DFT results

monoclinic HgCaCl4 in Pc; r2SCAN+rVV10; max. Brillouin FOM (n⁷p²/ρv): 324 10⁻⁹ m² s/kg; orientation-averaged dn/dp: 12.95 10⁻³ per GPa; largest stress-optical coefficient: 31.66 per TPa; maximum acousto-optic figure of merit M_2 for longitudinal waves: 14.69 10⁻¹⁵ s³/kg
orthorhombic MgSi2B12 in Pnma; r2SCAN+rVV10; max. Brillouin FOM (n⁷p²/ρv): 265 10⁻⁹ m² s/kg; orientation-averaged dn/dp: 0.04 10⁻³ per GPa; largest stress-optical coefficient: 5.88 per TPa; maximum acousto-optic figure of merit M_2 for longitudinal waves: 1.27 10⁻¹⁵ s³/kg
dirhodium trioxide(II); DFT (r2SCAN); max. Brillouin FOM (n⁷p²/ρv): 1017 10⁻⁹ m² s/kg; orientation-averaged dn/dp: -6.95 10⁻³ per GPa; largest stress-optical coefficient: 24.63 per TPa; maximum acousto-optic figure of merit M_2 for longitudinal waves: 43.28 10⁻¹⁵ s³/kg
Tl4SrV2O8 in C2; r2SCAN+rVV10; max. Brillouin FOM (n⁷p²/ρv): 1427.8 10⁻⁹ m² s/kg; orientation-averaged dn/dp: 47.07 10⁻³ per GPa; largest stress-optical coefficient: 91.73 per TPa; maximum acousto-optic figure of merit M_2 for longitudinal waves: 235.9 10⁻¹⁵ s³/kg
triclinic Mo2Tl2O7 in P-1; r2SCAN+rVV10; max. Brillouin FOM (n⁷p²/ρv): 1950 10⁻⁹ m² s/kg; orientation-averaged dn/dp: 51.75 10⁻³ per GPa; largest stress-optical coefficient: 51.46 per TPa; maximum acousto-optic figure of merit M_2 for longitudinal waves: 227.42 10⁻¹⁵ s³/kg
Ca2IClF2 in P4mm; r2SCAN+rVV10; max. Brillouin FOM (n⁷p²/ρv): 179.9 10⁻⁹ m² s/kg; orientation-averaged dn/dp: 17.96 10⁻³ per GPa; largest stress-optical coefficient: 11.8 per TPa; maximum acousto-optic figure of merit M_2 for longitudinal waves: 22.72 10⁻¹⁵ s³/kg
Cs2HI3Cl2 in C2/m; DFT (r2SCAN) (remark: relaxed again to a volume 9% larger than its try's); max. Brillouin FOM (n⁷p²/ρv): 3551.3 10⁻⁹ m² s/kg
rock-salt sodium hydride; r2SCAN+rVV10; max. Brillouin FOM (n⁷p²/ρv): 43.0 10⁻⁹ m² s/kg; orientation-averaged dn/dp: 2.15 10⁻³ per GPa; largest stress-optical coefficient: 13.7 per TPa; maximum acousto-optic figure of merit M_2 for longitudinal waves: 1.24 10⁻¹⁵ s³/kg